Simulation summary

Within r²SCAN+rVV10, SrIn₃Bi₃ [P2₁/m] is found to have a worst-axis ρ_0λ of 57.8 ×10⁻¹⁶ Ω m².
Within r²SCAN+U, Cu3GeCl2F6 [C2/m] is found to have a worst-axis ρ_0λ of 357 ×10⁻¹⁶ Ω m² and a transport spin polarization of -100 %.